DFT results

HfAl2BaO6 in P4/mmm by MACE-MPA-0 (machine-learned potential) -> formation enthalpy -2.97 eV per atom
ZrHgAg2S2Te2 in C2 by GGA-PBEsol -> formation enthalpy -0.39 eV per atom
Mo5WN3 in P3m1 by vdW-DF-C09 (remark: doubtful: it includes the strain energy of another functional's geometry) -> formation enthalpy -0.54 eV per atom
Mn4PdPtNi4 in P4/m by HSE (remark: doubtful: it relaxed to a cell whose proportions differ from the given one's by over 8%) -> formation enthalpy -0.40 eV per atom
Hf2SiGeO8 in I-4m2 by SevenNet-l3i5+D3(BJ) (machine-learned potential) -> formation enthalpy -2.96 eV per atom
PdRb2F3Cl in Amm2 by r²SCAN -> formation enthalpy -2.20 eV per atom
CuCaSrP2 in Cmc21 by r²SCAN -> formation enthalpy -0.97 eV per atom
CI3F3Sn in C2/m by rVV10 -> formation enthalpy -1.09 eV per atom